Calculated properties

crystal & system & theory & remark & result \\
\hline
gaseous SiF2(OiPr)⁺ & singlet, cation of: difluoro(isopropoxo)silicon & ωB97X-D3(BJ) & - & net Hirshfeld charge on the Si atom 0.97 e; Hirshfeld charge per F atom -0.09 e; isopropoxide ligand charge (Hirshfeld) 0.20 e \\
gaseous SiMe3(Me-amd)⁺ & doublet, cation of: (N,N'-dimethylacetamidinato)trimethylsilane & ωB97X-D3(BJ) & - & net Hirshfeld charge on the Si atom 0.45 e; net charge on each methyl ligand from Hirshfeld population analysis -0.03 e; Hirshfeld charge on the N,N'-dimethylacetamidinato ligand 0.63 e; spin population (Hirshfeld) of the silicon atom 0.02; sum of Hirshfeld atomic spin populations within each CH3 ligand 0.01; Hirshfeld spin population on the N,N'-dimethylacetamidinato ligand 0.97 \\
gaseous Si(OMe)(OEt)⁺ & doublet, cation of: ethoxo(methoxo)silicon & ωB97X-D3(BJ) & - & net Hirshfeld charge on the Si atom 0.76 e; charge on the MeO ligand from Hirshfeld population analysis 0.10 e; Hirshfeld partial charge of the ethoxo group 0.14 e; spin population (Hirshfeld) of the silicon atom 0.70; Hirshfeld spin population on the methoxy ligand 0.14; integrated Hirshfeld spin density on the ethoxo ligand 0.16 \\
gaseous SiH3(SH)⁺ & doublet, cation of: (sulfanyl)silane & ωB97X-D3(BJ) & - & net Hirshfeld charge on the Si atom 0.47 e; Hirshfeld net atomic charge of each hydrogen atom bonded only to the central silicon atom -0.01 e; SH group Hirshfeld charge 0.55 e; spin population (Hirshfeld) of the silicon atom 0.04; integrated spin density per monoatomic H ligand of the central Si (Hirshfeld partitioning) 0; Hirshfeld spin population on the sulfanyl ligand 0.91 \\
gaseous SiH(NH2)3 & name: triaminosilane & ωB97X-D3(BJ) & - & net Hirshfeld charge on the Si atom 0.42 e; net Hirshfeld charge on the single-atom hydrogen ligand of the central silicon -0.09 e; Hirshfeld charge per amido ligand -0.11 e \\
gaseous SiCl(NH2)2 & name: diamidochlorosilicon & ωB97X-D3(BJ) & - & net Hirshfeld charge on the Si atom 0.32 e; net Hirshfeld charge on the Cl atom -0.17 e; Hirshfeld charge per amido ligand -0.07 e; spin population (Hirshfeld) of the silicon atom 0.68; spin population (Hirshfeld) of the chlorine atom 0.11; Hirshfeld spin population ρ_s of each NH₂ ligand 0.12 \\
gaseous Si(OMe)3(O2CH)⁻ & doublet, anion of: (formato)trimethoxysilane & ωB97X-D3(BJ) & the ion is at best metastable & net Hirshfeld charge on the Si atom 0.50 e; lowest Hirshfeld charge on a single methoxo ligand -0.30 e; highest net Hirshfeld charge of any OCH3 ligand -0.27 e; Hirshfeld charge on the formato ligand -0.67 e; spin population (Hirshfeld) of the silicon atom 0.03; min. Hirshfeld spin population of one OCH3 group 0.00 \\
gaseous SiHBr⁻ & doublet, anion of: bromosilylene & ωB97X-D3(BJ) & - & net Hirshfeld charge on the Si atom -0.42 e; net Hirshfeld charge on the H atom -0.17 e; net Hirshfeld charge on the Br atom -0.41 e; spin population (Hirshfeld) of the silicon atom 0.88; spin population (Hirshfeld) of the hydrogen atom 0.04; spin population (Hirshfeld) of the bromine atom 0.08 \\
gaseous SiH2(AsH3)⁺ & doublet, rearranged, cation of: (arsine)dihydridosilicon & ωB97X-D3(BJ) & - & net Hirshfeld charge on the Si atom 0.43 e; spin population (Hirshfeld) of the silicon atom 0.07 \\
gaseous Si(nPr)Cl3⁺ & doublet, cation of: trichloro(propyl)silane & ωB97X-D3(BJ) & - & net Hirshfeld charge on the Si atom 0.43 e; Hirshfeld charge on the propyl ligand 0.46 e; Hirshfeld charge per Cl atom 0.04 e; spin population (Hirshfeld) of the silicon atom 0.16; Hirshfeld spin population on the propyl ligand 0.65; Hirshfeld spin on each Cl 0.07 \\
gaseous SiCl2(PH3) & name: dichloro(phosphine)silicon & ωB97X-D3(BJ) & - & net Hirshfeld charge on the Si atom 0.09 e; Hirshfeld charge per Cl atom -0.20 e; Hirshfeld charge on PH3 0.30 e \\
gaseous SiMe2(SH)⁺ & singlet, cation of: dimethyl(sulfanyl)silicon & ωB97X-D3(BJ) & - & net Hirshfeld charge on the Si atom 0.60 e; net charge on each methyl ligand from Hirshfeld population analysis 0.10 e; SH group Hirshfeld charge 0.19 e \\
gaseous SiFI3⁻ & doublet, anion of: fluorotriiodosilane & ωB97X-D3(BJ) & - & net Hirshfeld charge on the Si atom 0.14 e; net Hirshfeld charge on the F atom -0.23 e; Hirshfeld q_min(I) -0.33 e; highest net charge on an individual iodine atom from Hirshfeld population analysis -0.24 e; spin population (Hirshfeld) of the silicon atom 0.35; spin population (Hirshfeld) of the fluorine atom 0.01 \\
gaseous SiF4(NMe3) & name: tetrafluoro(trimethylamine)silicon & ωB97X-D3(BJ) & - & net Hirshfeld charge on the Si atom 0.54 e; Hirshfeld q_min(F) -0.24 e; highest net charge on an individual fluorine atom from Hirshfeld population analysis -0.20 e; Hirshfeld charge on the trimethylamine ligand 0.29 e \\
gaseous SiF2(NEtMe)⁻ & singlet, anion of: (ethylmethylamido)difluorosilicon & ωB97X-D3(BJ) & - & net Hirshfeld charge on the Si atom -0.03 e; Hirshfeld charge per F atom -0.30 e; Hirshfeld partial charge on the ethylmethylamino group -0.36 e \\
gaseous SiH3(OEt) & name: ethoxysilane & ωB97X-D3(BJ) & - & net Hirshfeld charge on the Si atom 0.38 e; algebraically smallest Hirshfeld (stockholder) charge on one hydrogen atom bound solely to the central silicon -0.08 e; most positive charge from Hirshfeld population analysis for a terminal hydrogen attached to the silicon centre -0.07 e; Hirshfeld partial charge of the ethoxo group -0.15 e \\
gaseous Si(NsBu2) & name: (di-sec-butylamido)silicon & ωB97X-D3(BJ) & - & net Hirshfeld charge on the Si atom 0.04 e; Hirshfeld charge on the di-sec-butylamido ligand -0.04 e; spin population (Hirshfeld) of the silicon atom 0.81; Hirshfeld spin population on the di-sec-butylamido ligand 0.19 \\
gaseous SiCl3(NEt2)⁻ & doublet, anion of: trichloro(diethylamino)silane & ωB97X-D3(BJ) & - & net Hirshfeld charge on the Si atom 0.21 e; Hirshfeld q_min(Cl) -0.32 e; highest net charge on an individual chlorine atom from Hirshfeld population analysis -0.25 e; Hirshfeld charge of the diethylamido group -0.32 e; spin population (Hirshfeld) of the silicon atom 0.53; minimum Hirshfeld spin population on any Cl atom 0.05 \\
gaseous SiMeCl2⁻ & singlet, anion of: dichloro(methyl)silicon & ωB97X-D3(BJ) & - & net Hirshfeld charge on the Si atom -0.08 e; charge on the methyl ligand from Hirshfeld population analysis -0.25 e; Hirshfeld charge per Cl atom -0.33 e \\
gaseous SiMe2Br & name: bromodimethylsilicon & ωB97X-D3(BJ) & - & net Hirshfeld charge on the Si atom 0.27 e; net charge on each methyl ligand from Hirshfeld population analysis -0.07 e; net Hirshfeld charge on the Br atom -0.14 e; spin population (Hirshfeld) of the silicon atom 0.71; sum of Hirshfeld atomic spin populations within each CH3 ligand 0.09; spin population (Hirshfeld) of the bromine atom 0.10 \\
gaseous SiHFBr⁺ & singlet, cation of: bromofluorosilyl radical & ωB97X-D3(BJ) & - & net Hirshfeld charge on the Si atom 0.80 e; net Hirshfeld charge on the H atom 0.05 e; net Hirshfeld charge on the F atom -0.09 e; net Hirshfeld charge on the Br atom 0.24 e \\
gaseous SiMe2Br⁺ & singlet, cation of: bromodimethylsilicon & ωB97X-D3(BJ) & - & net Hirshfeld charge on the Si atom 0.64 e; net charge on each methyl ligand from Hirshfeld population analysis 0.12 e; net Hirshfeld charge on the Br atom 0.13 e \\
gaseous SiMe3(NC4H8) & name: trimethyl(pyrrolidino)silane & ωB97X-D3(BJ) & - & net Hirshfeld charge on the Si atom 0.41 e; net charge on each methyl ligand from Hirshfeld population analysis -0.09 e; Hirshfeld charge on the pyrrolidino ligand -0.12 e \\
gaseous SiH2(OH2) & name: aquadihydridosilicon & ωB97X-D3(BJ) & - & net Hirshfeld charge on the Si atom -0.03 e; algebraically smallest Hirshfeld (stockholder) charge on one hydrogen atom bound solely to the central silicon -0.13 e; most positive charge from Hirshfeld population analysis for a terminal hydrogen attached to the silicon centre -0.12 e; Hirshfeld charge on the aqua ligand 0.29 e \\
gaseous SiF(NH3) & name: amminefluorosilicon & ωB97X-D3(BJ) & - & net Hirshfeld charge on the Si atom -0.06 e; net Hirshfeld charge on the F atom -0.26 e; Hirshfeld charge on the NH3 ligand 0.32 e; spin population (Hirshfeld) of the silicon atom 0.86; spin population (Hirshfeld) of the fluorine atom 0.07; ammine ligand spin population (Hirshfeld) 0.07 \\
gaseous SiMe2(OEt)2 & name: diethoxydimethylsilane & ωB97X-D3(BJ) & - & net Hirshfeld charge on the Si atom 0.47 e; net charge on each methyl ligand from Hirshfeld population analysis -0.08 e; Hirshfeld charge on each ethoxo ligand -0.15 e \\
gaseous SiCl4(NHMe2)⁺ & doublet, in loosely held pieces, cation of: tetrachloro(dimethylamine)silicon & ωB97X-D3(BJ) & - & net Hirshfeld charge on the Si atom 0.35 e; Hirshfeld q_min(Cl) -0.08 e; highest net charge on an individual chlorine atom from Hirshfeld population analysis -0.02 e; spin population (Hirshfeld) of the silicon atom 0.00; minimum Hirshfeld spin population on any Cl atom 0.00; highest Hirshfeld atomic spin density on any Cl atom 0.01 \\
gaseous SiF2I⁺ & singlet, cation of: difluoroiodosilyl radical & ωB97X-D3(BJ) & - & net Hirshfeld charge on the Si atom 0.80 e; Hirshfeld charge per F atom -0.09 e; net Hirshfeld charge on the I atom 0.38 e \\
gaseous Si(tBu)F3⁻ & doublet, anion of: (tert-butyl)trifluorosilane & ωB97X-D3(BJ) & the ion is at best metastable & net Hirshfeld charge on the Si atom 0.19 e; net Hirshfeld charge on the tert-butyl fragment -0.33 e; Hirshfeld q_min(F) -0.30 e; highest net charge on an individual fluorine atom from Hirshfeld population analysis -0.27 e; spin population (Hirshfeld) of the silicon atom 0.67; Hirshfeld spin population on the tert-butyl ligand 0.10 \\
gaseous SiClBrI⁻ & singlet, anion of: bromochloroiodosilyl radical & ωB97X-D3(BJ) & - & net Hirshfeld charge on the Si atom -0.04 e; net Hirshfeld charge on the Cl atom -0.29 e; net Hirshfeld charge on the Br atom -0.32 e; net Hirshfeld charge on the I atom -0.35 e \\
gaseous SiMe2(OtBu)⁺ & singlet, cation of: (tert-butoxo)dimethylsilicon & ωB97X-D3(BJ) & - & net Hirshfeld charge on the Si atom 0.71 e; net charge on each methyl ligand from Hirshfeld population analysis 0.10 e; net Hirshfeld charge on the OtBu ligand 0.11 e \\
gaseous SiCl3(OtBu) & name: (tert-butoxy)trichlorosilane & ωB97X-D3(BJ) & - & net Hirshfeld charge on the Si atom 0.40 e; Hirshfeld q_min(Cl) -0.11 e; highest net charge on an individual chlorine atom from Hirshfeld population analysis -0.10 e; net Hirshfeld charge on the OtBu ligand -0.08 e \\